DFT results

The reaction aniline → NHPh* + H* (by N-H scission) on a-Al2O3 surface covered with fluorine at 7.2 atoms/nm² (A = 1.11 nm² per cell) was studied in rev-vdW-DF2//r2SCAN+rVV10 (remark: r2SCAN+rVV10 missed its lab check on barriers; one patch of a glass that a learned potential made; the slab has a lower form), where its apparent barrier (transition state vs. separated reactants) equals -0.08 eV.
Within ωB97M-V//r2SCAN+rVV10, the reaction Ru(tmm)(CO)3 → Ru(tmm)(CO)2* + CO (Ru(tmm)(CO)3 = tricarbonyl(trimethylenemethane)ruthenium) at a full inhibitor layer of 3-hexyne (bound by hexyne + H* → C6H11*; 2.5 per nm²), less one molecule per cell, on amorphous HfO2 with 6.7 OH per nm² (1.19 nm² cell) (remark: not checked against measurements; one patch of a glass that a learned potential made) is found to have an apparent barrier (transition state vs. separated reactants) of 0.92 eV, a transition-state energy relative to the adsorbed state of 1.80 eV, a change in transition-state energy due to the inhibitor (inhibited − uninhibited, most favorable site on each) of 0.21 eV, an adsorbed-product state energy with respect to the isolated reactants of 0.75 eV and a net reaction energy with reactants and products at infinite separation of 0.83 eV.
Within r2SCAN+rVV10, the reaction N-H* + MoCl5 → N-MoCl4* + HCl at a full inhibitor layer of acetylacetone (enol) (bound by Hacac + NH2* → C5H7O2* + NH3; 3.4 per nm²) on amorphous Si3N4 with 4.3 NH2 and 4.3 NH per nm² (1.16 nm² cell) (remark: not checked against measurements; from a constrained structure, not a true saddle; its edge-sharing tetrahedra may be unusually reactive; one patch of a glass that a learned potential made; the slab has a lower form) is found to have an apparent barrier (transition state vs. separated reactants) of 4.79 eV, a transition-state energy relative to the adsorbed state of 6.28 eV and a change in transition-state energy due to the inhibitor (inhibited − uninhibited, most favorable site on each) of 5.78 eV.
Within optB88-vdW//r2SCAN+rVV10, the reaction O-H* + Ru(tmm)(CO)3 → O-Ru(CO)3(tmm·H)* (Ru(tmm)(CO)3 = tricarbonyl(trimethylenemethane)ruthenium) at a full inhibitor layer of butylphosphonic acid (bound by BuPO3H2 + OH* → PC4H10O3* + H2O; 3.4 per nm²) on a-SiO2 slab with 4.1 surface OH per nm² (A = 1.45 nm² per cell) (remark: not checked against measurements; a structure isn't fully relaxed; from a constrained structure, not a true saddle; one patch of a glass that a learned potential made; the slab has a lower form) is found to have an apparent barrier (transition state vs. separated reactants) of 2.69 eV, a transition-state energy relative to the adsorbed state of 3.66 eV and a change in transition-state energy due to the inhibitor (inhibited − uninhibited, most favorable site on each) of 2.79 eV.
The reaction Hf(NMe2)4 → C8H23HfN4* + H* (by C-H scission; Hf(NMe2)4 = tetrakis(dimethylamido)hafnium) at a full inhibitor layer of pyrrole (bound by pyrrole → C4H4N* + ½ H2; 4.0 per nm²), less one molecule per cell, on bare Cu(111) (1.48 nm² cell) was studied in r2SCAN+rVV10 (remark: not checked against measurements), where its apparent barrier (transition state vs. separated reactants) equals -0.38 eV, its transition-state energy relative to the adsorbed state equals 0.95 eV and its adsorbed-product state energy with respect to the isolated reactants equals -0.67 eV.
Within optB88-vdW//r2SCAN+rVV10, the reaction Ru(tmm)(CO)3 → C7H5O3Ru* + H* (by C-H scission; Ru(tmm)(CO)3 = tricarbonyl(trimethylenemethane)ruthenium) at a full inhibitor layer of HCOOH (bound by HCOOH → CHO2* + ½ H2; 7.6 per nm²) on bare ruthenium(0001) (A = 1.57 nm² per cell) (remark: not checked against measurements; a higher saddle may lie on the way; an unconfirmed saddle; the inhibitors move aside, over an unknown barrier) is found to have an apparent barrier (transition state vs. separated reactants) of 2.55 eV, a transition-state energy relative to the adsorbed state of 3.23 eV and a change in transition-state energy due to the inhibitor (inhibited − uninhibited, most favorable site on each) of 5.27 eV.
Within rev-vdW-DF2//r2SCAN+rVV10, the reaction [C4H3N]H* + HfCl4 → [C4H3N]HfCl3* + HCl at a full inhibitor layer of pyrrole (bound by pyrrole → C4H4N* + ½ H2; 4.7 per nm²) on bare tungsten(110) (A = 1.48 nm² per cell) (remark: not checked against measurements) is found to have an apparent barrier (transition state vs. separated reactants) of 0.66 eV, a transition-state energy relative to the adsorbed state of 1.22 eV and a net reaction energy with reactants and products at infinite separation of 0.71 eV.
The reaction O-H* + HfCl4 → O-HfCl3* + HCl (first ligand exchange) on hydroxylated monoclinic ZrO2(-111), with 2.3 terminal OH, 2.3 bridging OH and 2.3 H2O per nm² (in-plane supercell area of 1.33 nm²) was studied in HSE06-D3(BJ)//r2SCAN+rVV10 (remark: r2SCAN+rVV10 missed its lab check on barriers; a higher saddle may lie on the way; a lower path may exist), where its ΔE‡ relative to separated reactants equals -1.48 eV and its ΔE‡_rev (adsorbed products → TS) equals 1.03 eV.
Within optB88-vdW//r2SCAN+rVV10, the reaction MoO2Cl2 → MoO2Cl* + Cl* at a full inhibitor layer of butanal (bound by butanal → C4H7O* + H*; 3.8 per nm²), less one molecule per cell, on clean C54-TiSi2(001) (A = 1.57 nm² per cell) (remark: not checked against measurements; an unconfirmed saddle; the inhibitors move aside, over an unknown barrier; the slab has a lower form) is found to have an apparent barrier (transition state vs. separated reactants) of -2.30 eV and a transition-state energy relative to the adsorbed state of 0.84 eV.
The reaction Si-N + HF → Si-F + H-N of one molecule with one Si-N bond in vitreous Si4O5N2 (lowest value found among bonds of this type) was studied in r2SCAN+rVV10 (remark: barely checked against measurements; a learned potential made the glass; probably about 0.2 eV too low, to judge by coupled cluster on molecules; the attacked bond doesn't fully break), where its reaction barrier measured from the free molecule and the empty glass equals -0.33 eV.
The reaction Ti-O + NH3 → Ti-NH2 + H-O of one molecule with one Ti-O bond in vitreous TiO2 (a single typical 1.92 Å bond between the attacked Ti (bound to 6 O) and the leaving O (bound to 3 Ti, angles to the bond 97° and 155°)) was studied in r2SCAN+rVV10 (remark: barely checked against measurements; a learned potential made the glass; other bonds change too; probably about 0.2 eV too low, to judge by coupled cluster on molecules; the search is unsure in glasses with a metal; the attacked bond doesn't fully break), where its reaction barrier measured from the free molecule and the empty glass equals 2.06 eV and its activation energy relative to the molecule's lowest-energy state next to the bond equals 0.52 eV.
Within rev-vdW-DF2 on r2SCAN+rVV10 geometries, the reaction Si-H + HBr → Si-Br + H2 of one molecule with one Si-H bond in hydrogenated amorphous silicon carbonitride (a-SiCN:H, 39 at.% H, Si36N22C28H54 cell) (scissile bond 1.5 Å, one site picked for a low-lying TS, Si reaction center bound to 1 H, 1 N and 2 C, departing H bound to 1 Si) (remark: barely checked against measurements; the glass is a bond-switching model; probably about 0.2 eV too low, to judge by coupled cluster on molecules; the highest of 2 saddles) is found to have a reaction barrier measured from the free molecule and the empty glass of 0.32 eV and an activation energy relative to the molecule's lowest-energy state next to the bond of 0.66 eV.
Within r2SCAN+rVV10, the reaction Si-N + H2S → Si-SH + H-N of one molecule with one Si-N bond in a-SiN:H ([H] = 20 at.%, cell composition Si44N62H26) (a single typical 1.75 Å bond between the attacked Si (bound to 4 N) and the leaving N (bound to 3 Si, angles to the bond 112° and 124°)) (remark: barely checked against measurements; the glass is a bond-switching model; other bonds change too; probably about 0.2 eV too low, to judge by coupled cluster on molecules; the attacked bond doesn't fully break) is found to have a reaction barrier measured from the free molecule and the empty glass of 5.93 eV and an activation energy relative to the molecule's lowest-energy state next to the bond of 5.12 eV.
Within rev-vdW-DF2//r2SCAN+rVV10, the reaction MoF6 → MoF5* + F* on Cu2O(100) with 5.6 bridging OH per nm² (a model of copper's native oxide) (1.43 nm² cell) (remark: r2SCAN+rVV10 missed its lab check on barriers; a spin crossing wasn't calculated) is found to have an apparent barrier (transition state vs. separated reactants) of -0.25 eV.
Within r2SCAN+rVV10, the reaction [C3H7O]* + Ru(EtCp)2 → EtCp* + [C3H7O]Ru(EtCp) (Ru(EtCp)2 = bis(ethylcyclopentadienyl)ruthenium) at a full inhibitor layer of isopropanol (bound by iPrOH → C3H7O* + ½ H2; 5.0 per nm²) on clean TiN(100) (A = 1.78 nm² per cell) (remark: not checked against measurements; from a constrained structure, not a true saddle) is found to have an apparent barrier (transition state vs. separated reactants) of 8.30 eV.
Within r2SCAN+rVV10, the reaction B-C + H2 → B-H + H-C of one molecule with one B-C bond in amorphous SiBCN with 8% H (modelled as Si28B24N54C8H10) (at one 1.61 Å bond picked as typical, with the attacked B bonded to 2 N and 1 C, and the leaving C to 1 B and 3 Si at angles of 102°, 110° and 132° to the bond) (remark: barely checked against measurements; the glass is a bond-switching model; other bonds change too; this glass's gap and easiest reactions may be those of defects; probably about 0.2 eV too low, to judge by coupled cluster on molecules) is found to have a reaction barrier measured from the free molecule and the empty glass of 2.09 eV and an activation energy relative to the molecule's lowest-energy state next to the bond of 2.25 eV.
The reaction MoO2Cl2 → MoOCl2* + O* at a full inhibitor layer of acetylacetone (enol) (bound by Hacac → C5H7O2* + ½ H2; 3.3 per nm²) on bare molybdenum(110) (A = 1.54 nm² per cell) was studied in optB88-vdW//r2SCAN+rVV10 (remark: not checked against measurements; from a constrained structure, not a true saddle; the inhibitors move aside, over an unknown barrier; the top may be a constrained point on the way into the layer), where its apparent barrier (transition state vs. separated reactants) equals -0.04 eV and its change in transition-state energy due to the inhibitor (inhibited − uninhibited, most favorable site on each) equals 4.59 eV.
Within rev-vdW-DF2//r2SCAN+rVV10, the reaction O-H* + MoCl5 → O-MoCl4* + HCl at a full inhibitor layer of aniline (bound by aniline + OH* → C6H6N* + H2O; 2.7 per nm²) on amorphous MoO3 with 4.1 OH per nm² (a model of molybdenum's native oxide) (1.46 nm² cell) (remark: not checked against measurements; a higher saddle may lie on the way; a structure isn't fully relaxed; from a constrained structure, not a true saddle; one patch of a glass that a learned potential made) is found to have an apparent barrier (transition state vs. separated reactants) of -0.42 eV, a transition-state energy relative to the adsorbed state of 0.62 eV and a change in transition-state energy due to the inhibitor (inhibited − uninhibited, most favorable site on each) of -0.20 eV.